DFT results

compound  space group  case  functional  density of states within about 0.4 eV of the Fermi level [states/eV per atom]
SnCuNiPd  Pmmm, orthorhombic  Ag_Pd, 25% Ag doping  DFT (PBEsol)  0.460
La2Pd3CuAl4  P-4m2  -  hybrid DFT (HSE06)  0.564